Cu₅In (space group C2/m) by r²SCAN => optical absorption per unit volume of a small spherical particle in water between 400 and 700 nm 27 μm²/μm³, optical absorption per unit volume of a small spherical particle in water between 700 and 1350 nm 0.67 μm²/μm³
CuSn (space group Pnma) by r²SCAN => optical absorption per unit volume of a small spherical particle in water between 400 and 700 nm 10 μm²/μm³, optical absorption per unit volume of a small spherical particle in water between 700 and 1350 nm 2.7 μm²/μm³
ordered CaIn₁.₅Ga₀.₅ (space group P3m1) by r²SCAN => optical absorption per unit volume of a small spherical particle in water between 400 and 700 nm 9.5 μm²/μm³, optical absorption per unit volume of a small spherical particle in water between 700 and 1350 nm 1.6 μm²/μm³
ThWB₄ (space group Cmmm) by r²SCAN => optical absorption per unit volume of a small spherical particle in water between 400 and 700 nm 11 μm²/μm³, optical absorption per unit volume of a small spherical particle in water between 700 and 1350 nm 5.3 μm²/μm³
Ag₂Ga₆Al (space group P-6m2) by r²SCAN => optical absorption per unit volume of a small spherical particle in water between 400 and 700 nm 2.5 μm²/μm³, optical absorption per unit volume of a small spherical particle in water between 700 and 1350 nm 0.67 μm²/μm³
RbPdSe (space group C2/m) by r2SCAN+rVV10 => optical absorption per unit volume of a small spherical particle in water between 400 and 700 nm 14 μm²/μm³, optical absorption per unit volume of a small spherical particle in water between 700 and 1350 nm 6.1 μm²/μm³
La₃SiBr₃ (space group I4₁32) by r2SCAN+rVV10 => optical absorption per unit volume of a small spherical particle in water between 400 and 700 nm 15 μm²/μm³, optical absorption per unit volume of a small spherical particle in water between 700 and 1350 nm 17 μm²/μm³
C14 ZrAl2 (space group P63/mmc) by r²SCAN => optical absorption per unit volume of a small spherical particle in water between 400 and 700 nm 11 μm²/μm³, optical absorption per unit volume of a small spherical particle in water between 700 and 1350 nm 4.0 μm²/μm³